With r²SCAN, we obtain for the (11-1) surface of Co2Al9 (P21/c) (no spin) a surface energy of 1.48 J/m².

With r²SCAN, we obtain for AlCuNi (Cmcm) a volume of 11.7 Å³ per atom.